First-principles data

Task: estimate the mTASK result for a (101)-oriented AlAuS$_{2}$ surface [P4$_{2}$/m] (12.5 Å thick).
Answer: EA 2.71 eV

Q: What does HISS give for a sheet of CoCl3 [C2/m] (2 layers)?
A: The EA is 4.81 eV.

Q: What does GGA-PBEsol give for the (001) surface of InHBr [C2/m] (8.9 Å film)?
A: The EA is 2.85 eV.

Task: estimate the r2SCAN+D3(BJ) result for a sheet of Sn2Se3Te [Pmn21] (1 layer) (remark: doubtful).
Answer: EA 5.25 eV

Task: estimate the r²SCAN result for a neutral Ti vacancy in a sheet of SnTiO3 (30-atom cell) (remark: doubtful).
Answer: EA 5.23 eV

Task: estimate the HSE result for the (010) surface of In2S3 [Fddd] (5.4 Å film).
Answer: EA 3.71 eV

Task: estimate the r2SCAN+SOC result for a (110)-oriented BiIrTh surface [F-43m] (4.8 Å thick).
Answer: EA 3.12 eV

Q: What does r²SCAN give for a (0001)-oriented hexagonal H$_{3}$LaO$_{3}$ surface (3.8 Å thick)?
A: The EA is 1.08 eV.